DFT results

Compound  Symmetry  Case  Method  Result
MgAl₇Sb₈  F-43m, No. 216  -  DFT-r2SCAN  theoretical band gap 0.00 eV
Na3SbTe3  P213  -  a learned potential, on slabs that it relaxed and DFT didn't  mean surface energy of the equilibrium shape, from slabs that a learned potential relaxed and DFT didn't 0.32 J/m²; share of the equilibrium shape on its main form of face, from slabs that a learned potential relaxed and DFT didn't 43 %; flatness of the equilibrium shape, from slabs that a learned potential relaxed and DFT didn't 1; elongation of the equilibrium shape, from slabs that a learned potential relaxed and DFT didn't 1; sphericity of the equilibrium shape, from slabs that a learned potential relaxed and DFT didn't 0.95
InGeTe2  R-3m  (10-14) surface  r2SCAN+rVV10  surface energy 0.37 J/m²
Ni₅Al₆  Immm, No. 71  -  DFT-r2SCAN  net magnetic moment 0.00 μB per atom
TmHfN₂(100) surface  Fd-3m, No. 227  -  DFT-r2SCAN  work function 1.69 eV
Ba₂GaHfO₅F  I4mm, No. 107  -  DFT-r2SCAN  theoretical band gap 4.50 eV
CoCu21Ge3  Cmcm  -  DFT-r2SCAN  formation energy 0.03 eV per atom
GaSeI  R3m, No. 160  -  r2SCAN+D4  bulk modulus 25 GPa
Sr₂₃SiO₂₄  Cm, No. 8  -  DD-RSH-CAM with spin-orbit coupling  theoretical band gap 3.27 eV
Mg₃Pt₆Ga₂Sb  I4/mmm, No. 139  -  DFT-r2SCAN  bulk modulus 87 GPa
LaY₂Ag₃F₁₂(11-21) surface  P3, No. 143  -  DFT-r2SCAN  surface energy 0.65 J/m²
BaLaH₃O  P2₁/m, No. 11  -  r2SCAN+rVV10  net magnetic moment 0.00 μB per atom